When MgAlSiN3 (P21) is calculated with vdW-DF-cx, the effective mass of electrons is 0.35 m_e. When KRbPdH2 (Cmcm) is calculated with LDA, the effective mass of electrons is 0.31 m_e. We ran GGA-PBEsol on NbRuBi (F-43m) and found that its effective mass of electrons is 0.30 m_e. When Ca2ZnO3 (Immm) is calculated with LDA, the effective mass of electrons is 0.60 m_e. When ordered Mg0.8Zn0.2O (I4/m) is calculated with mTASK, the effective mass of electrons is 0.39 m_e. We ran optB88-vdW on CaLa2ZrO6 (R-3) (remark: doubtful) and found that its effective mass of electrons is 4.12 m_e. We ran TASK on GaNbO4 (Pnc2) (remark: doubtful) and found that its effective mass of electrons is 2.76 m_e. We ran MS2 on SrAg2Se2 (I4/mmm) and found that its effective mass of electrons is 0.13 m_e. We ran HSE on Sn2Ge3S2Se3 (R3m) (remark: doubtful: the gap is so narrow that the bands may be inverted) and found that its effective mass of electrons is 0.27 m_e. When RbHgScF6 (P312) is calculated with N12, the effective mass of electrons is 1.08 m_e. When YScInN3 (P3m1) is calculated with r²SCAN, the effective mass of electrons is 0.49 m_e. We ran AM05 on ordered Mg0.25Hg0.25Zn0.5Te (I-42m) and found that its effective mass of electrons is 0.08 m_e. When CsLiMgO2 (C2/m) is calculated with vdW-DF-cx, the effective mass of electrons is 0.38 m_e. When FrAlS2 (C2/c) is calculated with r²SCAN, the effective mass of electrons is 0.30 m_e. When CuAl2Se3I (Cm) is calculated with r²SCAN, the effective mass of electrons is 0.21 m_e. When CrCdInF6 (P312) is calculated with HSE, the effective mass of electrons is 1.43 m_e. We ran mBEEF on RbMgRhH6 (F-43m) and found that its effective mass of electrons is 0.78 m_e. We ran WC on BaSc2Te4 (Cccm) and found that its effective mass of electrons is 1.17 m_e. When MgGa2PbN4 (I-42m) is calculated with vdW-DF-cx, the effective mass of electrons is 0.10 m_e. We ran r2SCAN+D3(BJ)+SOC on Hf3SSe5 (R3) and found that its effective mass of electrons is 0.51 m_e. When Al6P2AsSb3 (P3m1) is calculated with GGA-PBEsol (remark: doubtful: the gap is so narrow that the bands may be inverted), the effective mass of electrons is 0.37 m_e. When Pb2Cd2S3Te (Cm) is calculated with MN15-L, the effective mass of electrons is 0.29 m_e. We ran LDA on ordered Mg0.5Cd0.5SnP2 (I-4) and found that its effective mass of electrons is 0.09 m_e. We ran HSE on ordered Mg0.25Zn0.75S0.5Te0.5 (R3m) and found that its effective mass of electrons is 0.19 m_e. We ran r2SCAN+D3(BJ)-ATM on Sr3PBr3 (Pm-3m) and found that its effective mass of electrons is 0.41 m_e. We ran r²SCAN on AgPbSeI (R3m) (remark: doubtful) and found that its effective mass of electrons is 0.31 m_e. When ordered CaGe0.5Si0.5N2 (I-4) is calculated with r²SCAN, the effective mass of electrons is 0.36 m_e. When Ca2TlInBr5Cl (P1) is calculated with r²SCAN, the effective mass of electrons is 0.80 m_e. We ran MS2 on AuBC4N4 (P-43m) (remark: doubtful) and found that its effective mass of electrons is 2.40 m_e. We ran GAM on CsK3S2 (P-4m2) and found that its effective mass of electrons is 0.36 m_e. When CdIn2SnO6 (R3) is calculated with MS1, the effective mass of electrons is 0.18 m_e. We ran r²SCAN on InAlO3 (R32) and found that its effective mass of electrons is 0.29 m_e.